According to the Bethe-Salpeter equation (on r2SCAN's bands, from HSE06's gap), Mo8WRb8Sb6TeO48 (#5) (gap: HSE06) has an optical gap (first bright exciton, based on the HSE06 fundamental gap) of 1.14 eV. At the the Bethe-Salpeter equation (on r2SCAN's bands, from HSE06's gap) level, PbTiSnO6 (P21/c) (gap: HSE06) shows an optical gap (first bright exciton, based on the HSE06 fundamental gap) of 2.95 eV. According to the Bethe-Salpeter equation (on r2SCAN's bands, from HSE06's gap), K3SbS3 (#198) (gap: HSE06) has an optical gap (first bright exciton, based on the HSE06 fundamental gap) of 2.56 eV. According to the Bethe-Salpeter equation (on r2SCAN's bands, from HSE06's gap), K2SbOF5 (#144) (gap: HSE06) has an optical gap (first bright exciton, based on the HSE06 fundamental gap) of 2.49 eV. At the the Bethe-Salpeter equation (on r2SCAN's bands, from HSE06's gap) level, La4O5Te (#82) (gap: HSE06) shows an optical gap (first bright exciton, based on the HSE06 fundamental gap) of 2.71 eV. At the the Bethe-Salpeter equation (on r2SCAN's bands, from HSE06's gap) level, SrHfO3 (Pnma) (gap: HSE06) shows an optical gap (first bright exciton, based on the HSE06 fundamental gap) of 5.40 eV.